Relaxed structures from a DFT study of an adlayer of chd on Rh(100)

They can include metastable forms and reference structures, such as a clean host or a free molecule. Learned potentials proposed many of the starting structures, and made any amorphous part.

A slab (C18H24Rh80), relaxed in rev-vdW-DF2 with the first 48 atoms held:
122
Lattice="10.7803 0 0 0 10.7803 0 0 0 27.5" pbc="T T F"
Rh 0 0 6
Rh 2.695 0 6
Rh 5.39 0 6
Rh 8.085 0 6
Rh 0 2.695 6
Rh 2.695 2.695 6
Rh 5.39 2.695 6
Rh 8.085 2.695 6
Rh 0 5.39 6
Rh 2.695 5.39 6
Rh 5.39 5.39 6
Rh 8.085 5.39 6
Rh 0 8.085 6
Rh 2.695 8.085 6
Rh 5.39 8.085 6
Rh 8.085 8.085 6
Rh 1.347 1.347 7.906
Rh 4.043 1.347 7.906
Rh 6.738 1.347 7.906
Rh 9.433 1.347 7.906
Rh 1.347 4.043 7.906
Rh 4.043 4.043 7.906
Rh 6.738 4.043 7.906
Rh 9.433 4.043 7.906
Rh 1.347 6.738 7.906
Rh 4.043 6.738 7.906
Rh 6.738 6.738 7.906
Rh 9.433 6.738 7.906
Rh 1.347 9.433 7.906
Rh 4.043 9.433 7.906
Rh 6.738 9.433 7.906
Rh 9.433 9.433 7.906
Rh 0 0 9.811
Rh 2.695 0 9.811
Rh 5.39 0 9.811
Rh 8.085 0 9.811
Rh 0 2.695 9.811
Rh 2.695 2.695 9.811
Rh 5.39 2.695 9.811
Rh 8.085 2.695 9.811
Rh 0 5.39 9.811
Rh 2.695 5.39 9.811
Rh 5.39 5.39 9.811
Rh 8.085 5.39 9.811
Rh 0 8.085 9.811
Rh 2.695 8.085 9.811
Rh 5.39 8.085 9.811
Rh 8.085 8.085 9.811
Rh 1.343 1.349 11.733
Rh 4.04 1.341 11.736
Rh 6.735 1.343 11.724
Rh 9.431 1.35 11.743
Rh 1.345 4.045 11.735
Rh 6.735 4.034 11.727
Rh 9.432 4.03 11.714
Rh 4.04 4.053 11.731
Rh 1.35 6.74 11.728
Rh 4.043 6.734 11.744
Rh 6.742 6.741 11.721
Rh 9.437 6.748 11.717
Rh 1.346 9.432 11.743
Rh 4.042 9.411 11.748
Rh 6.741 9.431 11.741
Rh 9.435 9.45 11.745
Rh 2.69 0.001 13.528
Rh 5.39 0.007 13.534
Rh 5.442 5.359 13.549
Rh 8.107 5.388 13.534
Rh 10.759 5.396 13.538
Rh 0 8.069 13.536
Rh 8.097 8.066 13.54
Rh 2.696 2.7 13.601
Rh 5.371 2.684 13.625
Rh 8.046 2.744 13.568
Rh 0.014 2.755 13.581
Rh 2.661 5.353 13.579
Rh 2.661 8.122 13.705
Rh 5.438 8.116 13.682
Rh 0.032 10.734 13.698
Rh 8.045 10.752 13.668
C 10.162 1.269 15.347
C 8.699 1.209 15.405
C 3.323 6.838 15.383
C 4.787 6.912 15.446
H 10.617 2.294 15.505
H 2.863 5.821 15.546
H 3.244 1.31 15.623
H 8.164 2.171 15.599
C 3.28 2.426 15.593
C 4.694 2.919 15.587
H 4.653 4.027 15.612
H 5.346 5.974 15.642
H 8.771 8.737 15.693
H 4.701 10.163 15.669
C 0.149 0.143 15.807
C 2.55 7.97 15.819
C 5.448 8.134 15.804
C 8.031 10.776 15.785
H 6.996 0.109 16.117
H 1.188 0.363 16.075
H 1.509 7.749 16.079
H 6.484 8.03 16.14
C 4.678 9.302 16.386
C 8.794 9.613 16.39
C 2.535 2.998 16.747
H 1.443 3.074 16.733
C 3.217 8.981 16.724
C 10.256 9.93 16.726
H 6.489 2.743 16.846
H 0.054 8.996 16.784
H 2.632 9.912 16.774
C 5.418 2.488 16.852
H 5.329 1.398 16.999
H 8.273 9.272 17.302
H 5.195 9.664 17.293
H 3.181 8.547 17.745
H 10.296 10.378 17.741
C 3.219 3.367 17.85
C 4.713 3.24 18.015
H 5.15 4.254 18.099
H 2.668 3.767 18.708
H 4.934 2.749 18.98

A slab (C24H32Rh80), relaxed in rev-vdW-DF2 with the first 48 atoms held:
136
Lattice="10.7803 0 0 0 10.7803 0 0 0 27.5" pbc="T T F"
Rh 0 0 6
Rh 2.695 0 6
Rh 5.39 0 6
Rh 8.085 0 6
Rh 0 2.695 6
Rh 2.695 2.695 6
Rh 5.39 2.695 6
Rh 8.085 2.695 6
Rh 0 5.39 6
Rh 2.695 5.39 6
Rh 5.39 5.39 6
Rh 8.085 5.39 6
Rh 0 8.085 6
Rh 2.695 8.085 6
Rh 5.39 8.085 6
Rh 8.085 8.085 6
Rh 1.347 1.347 7.906
Rh 4.043 1.347 7.906
Rh 6.738 1.347 7.906
Rh 9.433 1.347 7.906
Rh 1.347 4.043 7.906
Rh 4.043 4.043 7.906
Rh 6.738 4.043 7.906
Rh 9.433 4.043 7.906
Rh 1.347 6.738 7.906
Rh 4.043 6.738 7.906
Rh 6.738 6.738 7.906
Rh 9.433 6.738 7.906
Rh 1.347 9.433 7.906
Rh 4.043 9.433 7.906
Rh 6.738 9.433 7.906
Rh 9.433 9.433 7.906
Rh 0 0 9.811
Rh 2.695 0 9.811
Rh 5.39 0 9.811
Rh 8.085 0 9.811
Rh 0 2.695 9.811
Rh 2.695 2.695 9.811
Rh 5.39 2.695 9.811
Rh 8.085 2.695 9.811
Rh 0 5.39 9.811
Rh 2.695 5.39 9.811
Rh 5.39 5.39 9.811
Rh 8.085 5.39 9.811
Rh 0 8.085 9.811
Rh 2.695 8.085 9.811
Rh 5.39 8.085 9.811
Rh 8.085 8.085 9.811
Rh 1.333 1.349 11.736
Rh 4.049 1.349 11.712
Rh 6.723 1.349 11.736
Rh 9.439 1.349 11.711
Rh 1.344 4.034 11.743
Rh 6.734 4.034 11.743
Rh 1.354 6.739 11.711
Rh 4.028 6.739 11.736
Rh 6.744 6.739 11.712
Rh 9.418 6.739 11.736
Rh 4.039 9.424 11.743
Rh 9.429 9.424 11.743
Rh 4.041 4.051 11.753
Rh 9.431 4.05 11.753
Rh 1.346 9.441 11.753
Rh 6.736 9.441 11.753
Rh 2.702 2.657 13.544
Rh 8.092 2.657 13.545
Rh 0.007 8.047 13.544
Rh 5.397 8.047 13.545
Rh 0 0.018 13.631
Rh 2.742 0.014 13.557
Rh 5.391 0.019 13.632
Rh 8.131 0.014 13.556
Rh 0.046 5.404 13.555
Rh 2.695 5.408 13.631
Rh 5.437 5.404 13.557
Rh 8.086 5.409 13.632
Rh 5.349 2.699 13.656
Rh 10.74 2.698 13.656
Rh 2.655 8.088 13.657
Rh 8.044 8.089 13.656
C 3.451 0.506 15.508
C 8.837 0.506 15.507
C 3.253 1.956 15.489
C 8.644 1.955 15.489
C 0.75 5.898 15.507
C 6.147 5.895 15.508
C 0.558 7.348 15.489
C 5.948 7.344 15.489
C 4.473 2.78 15.625
C 9.867 2.775 15.627
C 1.782 8.166 15.627
C 7.169 8.169 15.625
C 4.83 0.027 15.685
C 10.215 0.021 15.682
C 2.127 5.412 15.682
C 7.527 5.417 15.685
H 4.216 3.834 15.761
H 9.614 3.83 15.767
H 1.529 9.221 15.767
H 6.911 9.223 15.761
H 2.14 4.334 15.887
H 7.546 4.339 15.893
H 4.848 9.73 15.892
H 10.229 9.723 15.888
H 2.345 2.309 15.993
H 7.737 2.312 15.993
H 5.379 5.289 16.004
H 10.758 5.295 16
H 5.04 7.698 15.992
H 10.432 7.704 15.994
H 2.682 10.681 16.005
H 8.066 10.681 16.001
H 1.288 0.559 16.699
H 6.679 0.571 16.708
H 3.981 5.948 16.696
H 9.375 5.962 16.709
C 0.217 0.776 16.754
C 5.608 0.787 16.758
C 5.354 2.301 16.771
C 10.745 2.29 16.773
H 0.898 2.871 16.831
H 6.288 2.882 16.825
C 2.911 6.166 16.753
C 8.303 6.177 16.758
C 2.66 7.68 16.773
C 8.048 7.69 16.772
H 3.594 8.26 16.831
H 8.981 8.272 16.828
H 10.67 0.346 17.723
H 5.277 0.36 17.726
H 4.805 2.566 17.698
H 10.194 2.552 17.701
H 2.585 5.736 17.722
H 7.973 5.749 17.726
H 2.11 7.942 17.7
H 7.497 7.955 17.698

A slab (C24H32Rh80), relaxed in rev-vdW-DF2 with the first 48 atoms held:
136
Lattice="10.7803 0 0 0 10.7803 0 0 0 27.5" pbc="T T F"
Rh 0 0 6
Rh 2.695 0 6
Rh 5.39 0 6
Rh 8.085 0 6
Rh 0 2.695 6
Rh 2.695 2.695 6
Rh 5.39 2.695 6
Rh 8.085 2.695 6
Rh 0 5.39 6
Rh 2.695 5.39 6
Rh 5.39 5.39 6
Rh 8.085 5.39 6
Rh 0 8.085 6
Rh 2.695 8.085 6
Rh 5.39 8.085 6
Rh 8.085 8.085 6
Rh 1.347 1.347 7.906
Rh 4.043 1.347 7.906
Rh 6.738 1.347 7.906
Rh 9.433 1.347 7.906
Rh 1.347 4.043 7.906
Rh 4.043 4.043 7.906
Rh 6.738 4.043 7.906
Rh 9.433 4.043 7.906
Rh 1.347 6.738 7.906
Rh 4.043 6.738 7.906
Rh 6.738 6.738 7.906
Rh 9.433 6.738 7.906
Rh 1.347 9.433 7.906
Rh 4.043 9.433 7.906
Rh 6.738 9.433 7.906
Rh 9.433 9.433 7.906
Rh 0 0 9.811
Rh 2.695 0 9.811
Rh 5.39 0 9.811
Rh 8.085 0 9.811
Rh 0 2.695 9.811
Rh 2.695 2.695 9.811
Rh 5.39 2.695 9.811
Rh 8.085 2.695 9.811
Rh 0 5.39 9.811
Rh 2.695 5.39 9.811
Rh 5.39 5.39 9.811
Rh 8.085 5.39 9.811
Rh 0 8.085 9.811
Rh 2.695 8.085 9.811
Rh 5.39 8.085 9.811
Rh 8.085 8.085 9.811
Rh 6.732 1.348 11.73
Rh 9.428 1.346 11.716
Rh 1.345 1.357 11.728
Rh 4.051 1.351 11.741
Rh 6.733 4.01 11.729
Rh 9.433 4.045 11.719
Rh 1.343 4.053 11.74
Rh 4.039 4.054 11.742
Rh 1.341 6.742 11.741
Rh 4.044 6.747 11.73
Rh 6.742 6.735 11.716
Rh 9.439 6.739 11.73
Rh 1.352 9.444 11.743
Rh 4.047 9.441 11.742
Rh 6.737 9.435 11.719
Rh 9.436 9.403 11.728
Rh 8.13 0.017 13.61
Rh 2.716 0.055 13.632
Rh 2.659 2.706 13.57
Rh 8.04 2.738 13.569
Rh 10.724 2.666 13.645
Rh 2.673 5.441 13.633
Rh 5.342 5.359 13.562
Rh 8.041 5.407 13.609
Rh 10.744 5.352 13.555
Rh 2.735 8.096 13.578
Rh 5.449 8.055 13.648
Rh 8.131 8.129 13.571
Rh 5.427 10.741 13.556
Rh 0.048 10.75 13.563
Rh 5.387 2.641 13.7
Rh 0.005 8.035 13.687
C 9.345 0.56 15.248
C 6.826 5.947 15.246
H 10.423 0.021 15.276
C 9.55 2.049 15.296
H 8.47 2.535 15.313
H 5.745 5.414 15.274
C 6.627 7.436 15.299
H 7.709 7.92 15.314
H 10.373 5.399 15.415
H 5.773 10.728 15.419
C 2.827 2.183 15.601
C 2.602 7.543 15.608
C 2.782 0.713 15.675
C 4.111 2.839 15.685
C 2.606 6.074 15.682
C 1.342 8.238 15.679
C 5.339 2.114 15.785
C 0.088 7.552 15.775
H 4.117 3.899 15.929
H 1.364 9.299 15.916
H 1.793 0.379 16.028
H 1.968 2.737 15.995
H 3.581 5.71 16.041
H 3.48 8.075 15.991
C 5.289 0.659 16.181
H 6.186 2.673 16.195
C 0.095 6.097 16.179
H 10.043 8.14 16.19
H 7.642 4.279 16.434
H 8.51 9.685 16.442
C 7.389 5.342 16.479
C 8.778 10.744 16.483
C 3.896 0.155 16.551
H 1.45 4.456 16.577
C 1.471 5.553 16.555
H 3.885 9.837 16.57
C 10.045 2.506 16.675
H 10.197 3.593 16.702
C 6.139 7.886 16.684
H 5.981 8.972 16.719
H 0.239 2.024 16.873
H 5.17 7.396 16.887
H 5.992 0.503 17.019
H 10.164 5.961 17.015
H 3.681 0.486 17.591
C 8.611 0.661 17.625
H 1.693 5.881 17.594
C 7.567 6.034 17.622
C 9.057 2.085 17.782
H 8.178 2.76 17.786
C 7.137 7.462 17.781
H 8.022 8.13 17.771
H 8.155 0.17 18.491
H 8.018 5.535 18.487
H 9.529 2.221 18.771
H 6.678 7.606 18.775

A slab (C30H40Rh80), relaxed in rev-vdW-DF2 with the first 48 atoms held:
150
Lattice="10.7803 0 0 0 10.7803 0 0 0 27.5" pbc="T T F"
Rh 0 0 6
Rh 2.695 0 6
Rh 5.39 0 6
Rh 8.085 0 6
Rh 0 2.695 6
Rh 2.695 2.695 6
Rh 5.39 2.695 6
Rh 8.085 2.695 6
Rh 0 5.39 6
Rh 2.695 5.39 6
Rh 5.39 5.39 6
Rh 8.085 5.39 6
Rh 0 8.085 6
Rh 2.695 8.085 6
Rh 5.39 8.085 6
Rh 8.085 8.085 6
Rh 1.347 1.347 7.906
Rh 4.043 1.347 7.906
Rh 6.738 1.347 7.906
Rh 9.433 1.347 7.906
Rh 1.347 4.043 7.906
Rh 4.043 4.043 7.906
Rh 6.738 4.043 7.906
Rh 9.433 4.043 7.906
Rh 1.347 6.738 7.906
Rh 4.043 6.738 7.906
Rh 6.738 6.738 7.906
Rh 9.433 6.738 7.906
Rh 1.347 9.433 7.906
Rh 4.043 9.433 7.906
Rh 6.738 9.433 7.906
Rh 9.433 9.433 7.906
Rh 0 0 9.811
Rh 2.695 0 9.811
Rh 5.39 0 9.811
Rh 8.085 0 9.811
Rh 0 2.695 9.811
Rh 2.695 2.695 9.811
Rh 5.39 2.695 9.811
Rh 8.085 2.695 9.811
Rh 0 5.39 9.811
Rh 2.695 5.39 9.811
Rh 5.39 5.39 9.811
Rh 8.085 5.39 9.811
Rh 0 8.085 9.811
Rh 2.695 8.085 9.811
Rh 5.39 8.085 9.811
Rh 8.085 8.085 9.811
Rh 6.737 1.348 11.727
Rh 1.363 1.351 11.733
Rh 9.443 1.36 11.724
Rh 1.356 4.021 11.733
Rh 4.017 4.041 11.749
Rh 6.742 4.05 11.704
Rh 9.453 4.055 11.734
Rh 1.341 6.734 11.744
Rh 4.035 6.744 11.748
Rh 9.425 6.744 11.714
Rh 6.718 6.756 11.725
Rh 1.351 9.421 11.736
Rh 4.043 9.422 11.736
Rh 6.726 9.433 11.726
Rh 9.432 9.434 11.721
Rh 4.041 1.359 11.754
Rh 8.072 0.033 13.54
Rh 5.425 5.385 13.54
Rh 8.067 8.067 13.519
Rh 5.381 0.014 13.607
Rh 10.75 0.043 13.627
Rh 0.015 2.691 13.554
Rh 5.449 2.736 13.579
Rh 8.095 2.716 13.582
Rh 8.086 5.398 13.577
Rh 10.733 5.37 13.577
Rh 10.707 8.149 13.633
Rh 2.7 10.728 13.554
Rh 2.71 5.329 13.684
Rh 2.682 8.033 13.654
Rh 5.413 8.144 13.672
Rh 2.696 2.585 13.783
H 3.192 3.966 14.675
H 0.261 6.617 14.932
C 2.402 6.739 15.206
C 1.205 5.951 15.261
H 8.784 10.044 15.31
H 1.237 0.431 15.373
H 7.051 10.358 15.365
C 6.149 3.392 15.524
C 6.096 4.857 15.475
C 9.883 10.257 15.46
C 2.344 0.331 15.556
C 7.479 2.759 15.61
C 7.413 5.523 15.578
C 10.514 8.913 15.587
C 5.943 10.338 15.578
C 2.928 1.689 15.726
H 7.344 6.608 15.676
C 5.473 8.924 15.657
H 0.824 8.985 15.738
H 4.019 1.589 15.772
H 7.424 1.689 15.835
H 4.393 8.957 15.863
H 9.531 3.334 15.997
H 5.247 5.298 16.023
H 5.308 2.928 16.061
H 1.508 4.171 16.291
H 4.25 7.102 16.282
C 3.243 6.728 16.394
C 8.538 3.445 16.472
C 0.966 5.096 16.482
H 9.563 1.283 16.634
H 10.695 4.81 16.553
H 2.459 9.131 16.608
C 9.985 0.281 16.747
C 8.22 4.914 16.704
H 10.016 7.069 16.743
C 9.929 8.153 16.716
H 7.275 8.331 16.698
C 2.545 10.215 16.714
C 6.186 8.227 16.816
C 5.762 0.283 16.859
H 5.769 1.371 16.901
H 9.121 5.498 16.918
H 5.975 7.153 16.9
H 0.256 0.392 17.042
C 2.443 2.318 17.025
H 1.348 2.437 17.006
H 2.896 3.31 17.185
H 8.598 2.917 17.444
H 7.589 5.004 17.615
C 2.824 6.294 17.604
C 1.463 5.706 17.797
C 9.393 8.799 17.77
C 9.251 10.29 17.871
H 8.175 10.546 17.856
C 2.722 10.731 17.946
C 5.712 10.394 18.026
C 5.753 8.905 18.132
C 2.815 1.417 18.229
H 0.769 6.48 18.178
H 4.75 8.536 18.425
H 3.501 6.361 18.462
H 3.845 1.653 18.56
H 1.489 4.919 18.571
H 9.024 8.209 18.618
H 2.815 10.049 18.799
H 6.433 8.598 18.95
H 9.618 10.63 18.857
H 5.632 0.181 18.96
H 2.17 1.676 19.089

A slab (C30H40Rh80), relaxed in rev-vdW-DF2 with the first 48 atoms held:
150
Lattice="10.7803 0 0 0 10.7803 0 0 0 27.5" pbc="T T F"
Rh 0 0 6
Rh 2.695 0 6
Rh 5.39 0 6
Rh 8.085 0 6
Rh 0 2.695 6
Rh 2.695 2.695 6
Rh 5.39 2.695 6
Rh 8.085 2.695 6
Rh 0 5.39 6
Rh 2.695 5.39 6
Rh 5.39 5.39 6
Rh 8.085 5.39 6
Rh 0 8.085 6
Rh 2.695 8.085 6
Rh 5.39 8.085 6
Rh 8.085 8.085 6
Rh 1.347 1.347 7.906
Rh 4.043 1.347 7.906
Rh 6.738 1.347 7.906
Rh 9.433 1.347 7.906
Rh 1.347 4.043 7.906
Rh 4.043 4.043 7.906
Rh 6.738 4.043 7.906
Rh 9.433 4.043 7.906
Rh 1.347 6.738 7.906
Rh 4.043 6.738 7.906
Rh 6.738 6.738 7.906
Rh 9.433 6.738 7.906
Rh 1.347 9.433 7.906
Rh 4.043 9.433 7.906
Rh 6.738 9.433 7.906
Rh 9.433 9.433 7.906
Rh 0 0 9.811
Rh 2.695 0 9.811
Rh 5.39 0 9.811
Rh 8.085 0 9.811
Rh 0 2.695 9.811
Rh 2.695 2.695 9.811
Rh 5.39 2.695 9.811
Rh 8.085 2.695 9.811
Rh 0 5.39 9.811
Rh 2.695 5.39 9.811
Rh 5.39 5.39 9.811
Rh 8.085 5.39 9.811
Rh 0 8.085 9.811
Rh 2.695 8.085 9.811
Rh 5.39 8.085 9.811
Rh 8.085 8.085 9.811
Rh 1.339 1.345 11.73
Rh 9.424 1.343 11.741
Rh 4.035 1.36 11.714
Rh 6.738 1.36 11.734
Rh 1.352 4.043 11.734
Rh 4.042 4.048 11.745
Rh 9.431 4.026 11.745
Rh 6.727 4.057 11.75
Rh 1.357 6.736 11.724
Rh 6.734 6.736 11.714
Rh 9.427 6.726 11.728
Rh 4.054 6.751 11.717
Rh 1.351 9.419 11.729
Rh 4.047 9.42 11.72
Rh 6.736 9.417 11.721
Rh 9.442 9.445 11.724
Rh 8.067 8.093 13.51
Rh 2.703 10.771 13.515
Rh 8.059 2.683 13.63
Rh 10.776 2.697 13.583
Rh 0.071 5.355 13.568
Rh 2.753 5.435 13.63
Rh 5.421 5.402 13.562
Rh 2.669 8.121 13.581
Rh 10.741 8.058 13.625
Rh 5.397 10.742 13.554
Rh 0.018 10.751 13.62
Rh 8.058 10.769 13.611
Rh 2.65 2.695 13.67
Rh 5.389 2.707 13.65
Rh 8.164 5.385 13.715
Rh 5.408 8.131 13.867
H 4.034 1.656 14.221
H 8.074 7.264 15.223
C 5.934 9.666 15.229
H 7.394 4.284 15.282
H 5.346 5.684 15.256
C 3.306 6.571 15.322
C 10.264 6.918 15.337
H 0.172 5.979 15.366
C 8.846 6.437 15.425
C 4.795 6.773 15.364
H 2.807 7.638 15.356
H 7.961 8.939 15.401
C 7.372 9.89 15.445
H 2.434 10.315 15.388
C 10.566 1.495 15.622
C 0.575 2.692 15.625
C 7.41 3.177 15.573
C 0.371 0.188 15.701
C 2.03 2.57 15.713
C 6.005 2.691 15.661
H 5.986 1.605 15.846
H 9.498 1.567 15.802
H 2.495 3.5 16.05
H 0.112 3.625 15.973
H 10.483 10.195 16.078
C 1.797 0.066 16.169
H 3.99 9.817 16.194
C 5.058 9.905 16.365
H 1.699 5.749 16.549
H 0.911 8.086 16.516
H 7.596 0.889 16.646
H 3.55 1.254 16.562
C 2.46 1.382 16.562
C 2.778 5.931 16.609
C 10.667 7.697 16.601
H 3.264 4.952 16.713
C 5.346 7.055 16.713
H 9.99 8.565 16.665
C 7.772 10.593 16.734
C 5.293 3.37 16.82
H 5.402 4.463 16.764
C 8.447 5.98 16.772
H 6.409 7.293 16.771
H 4.223 3.145 16.858
C 8.127 3.098 16.864
H 9.201 3.284 16.905
H 7.474 5.505 16.875
H 8.847 10.47 16.927
H 1.851 10.126 17.008
H 2.166 1.617 17.608
C 5.51 10.105 17.624
C 4.615 7.058 17.841
C 9.177 6.166 17.889
C 3.154 6.746 17.854
C 10.478 6.894 17.899
H 2.568 7.688 17.903
C 6.969 10.095 17.941
C 7.46 2.954 18.031
C 5.965 2.883 18.122
H 0.524 6.178 18.059
H 7.282 9.064 18.219
H 5.635 1.846 18.335
H 4.788 10.189 18.444
H 8.796 5.773 18.837
H 2.886 6.182 18.765
H 5.096 7.341 18.783
H 10.523 7.584 18.762
H 7.197 10.726 18.819
H 8.029 2.947 18.968
H 5.615 3.491 18.977

A slab (C30H40Rh80), relaxed in rev-vdW-DF2 with the first 48 atoms held:
150
Lattice="10.7803 0 0 0 10.7803 0 0 0 27.5" pbc="T T F"
Rh 0 0 6
Rh 2.695 0 6
Rh 5.39 0 6
Rh 8.085 0 6
Rh 0 2.695 6
Rh 2.695 2.695 6
Rh 5.39 2.695 6
Rh 8.085 2.695 6
Rh 0 5.39 6
Rh 2.695 5.39 6
Rh 5.39 5.39 6
Rh 8.085 5.39 6
Rh 0 8.085 6
Rh 2.695 8.085 6
Rh 5.39 8.085 6
Rh 8.085 8.085 6
Rh 1.347 1.347 7.906
Rh 4.043 1.347 7.906
Rh 6.738 1.347 7.906
Rh 9.433 1.347 7.906
Rh 1.347 4.043 7.906
Rh 4.043 4.043 7.906
Rh 6.738 4.043 7.906
Rh 9.433 4.043 7.906
Rh 1.347 6.738 7.906
Rh 4.043 6.738 7.906
Rh 6.738 6.738 7.906
Rh 9.433 6.738 7.906
Rh 1.347 9.433 7.906
Rh 4.043 9.433 7.906
Rh 6.738 9.433 7.906
Rh 9.433 9.433 7.906
Rh 0 0 9.811
Rh 2.695 0 9.811
Rh 5.39 0 9.811
Rh 8.085 0 9.811
Rh 0 2.695 9.811
Rh 2.695 2.695 9.811
Rh 5.39 2.695 9.811
Rh 8.085 2.695 9.811
Rh 0 5.39 9.811
Rh 2.695 5.39 9.811
Rh 5.39 5.39 9.811
Rh 8.085 5.39 9.811
Rh 0 8.085 9.811
Rh 2.695 8.085 9.811
Rh 5.39 8.085 9.811
Rh 8.085 8.085 9.811
Rh 1.34 1.342 11.714
Rh 9.429 1.344 11.735
Rh 4.042 1.363 11.717
Rh 6.735 1.38 11.721
Rh 1.34 4.041 11.73
Rh 1.347 6.741 11.714
Rh 4.05 6.735 11.721
Rh 9.42 6.744 11.741
Rh 1.342 9.419 11.707
Rh 4.042 9.418 11.697
Rh 6.751 9.423 11.734
Rh 9.443 9.433 11.724
Rh 9.437 4.04 11.752
Rh 4.055 4.052 11.755
Rh 6.731 4.072 11.775
Rh 6.736 6.736 11.767
Rh 5.337 0.032 13.489
Rh 2.682 8.073 13.54
Rh 2.705 10.771 13.51
Rh 8.111 0.056 13.55
Rh 0.014 2.675 13.608
Rh 2.692 2.659 13.578
Rh 8.076 2.706 13.603
Rh 0.042 5.342 13.567
Rh 2.688 5.4 13.591
Rh 10.776 8.052 13.618
Rh 5.362 8.152 13.624
Rh 0.048 10.729 13.608
Rh 5.389 2.688 13.679
Rh 8.148 5.439 13.688
Rh 5.358 5.466 13.665
Rh 8.084 8.204 13.717
H 6.888 10.563 14.867
C 10.339 6.884 15.321
C 7.338 9.499 15.273
H 2.67 10.042 15.255
H 7.323 4.121 15.371
H 0.23 5.941 15.362
C 8.905 6.444 15.386
H 8.25 7.395 15.381
C 3.099 6.013 15.541
H 3.035 7.144 15.496
C 6.087 8.692 15.509
C 0.604 0.046 15.643
C 0.036 1.366 15.622
C 2.303 2.372 15.626
C 0.85 2.548 15.604
C 7.431 3.018 15.569
H 4.592 4.492 15.594
C 4.533 5.602 15.615
H 6.152 1.315 15.733
C 6.069 2.415 15.692
H 9.768 1.45 15.898
H 2.849 3.261 15.949
H 6.39 7.699 15.879
H 0.433 3.483 16.001
C 2.046 10.644 16.026
H 10.729 10.064 16.056
H 3.836 1.019 16.311
H 4.975 10.35 16.326
C 2.755 1.151 16.406
H 0.992 8.017 16.52
H 10.093 8.6 16.507
C 8.034 9.853 16.528
H 9.012 10.329 16.475
C 10.719 7.702 16.564
C 5.216 9.309 16.593
H 9.312 3.165 16.739
C 8.584 5.841 16.712
H 4.268 8.764 16.713
C 8.276 2.824 16.763
H 7.756 5.143 16.78
C 2.382 5.571 16.815
H 1.294 5.666 16.771
C 5.176 6.063 16.866
H 2.111 9.916 16.857
C 5.479 2.866 17.033
H 2.59 4.51 17.017
H 6.261 6.047 16.961
H 4.411 2.67 17.171
H 5.622 3.941 17.178
H 2.547 1.358 17.481
C 7.429 9.746 17.728
C 9.262 6.096 17.843
C 7.762 2.391 17.934
C 10.391 7.06 17.93
C 6.017 9.285 17.912
C 2.961 6.366 17.999
C 4.457 6.371 17.963
H 2.581 7.409 17.988
C 6.292 2.167 18.14
H 6.052 1.091 18.169
H 6.024 8.261 18.32
H 0.483 6.563 18.381
H 10.129 7.868 18.641
H 7.981 10.056 18.623
H 5.513 9.901 18.679
H 8.424 2.29 18.802
H 8.965 5.573 18.76
H 4.978 6.608 18.896
H 2.61 5.934 18.954
H 5.995 2.571 19.126
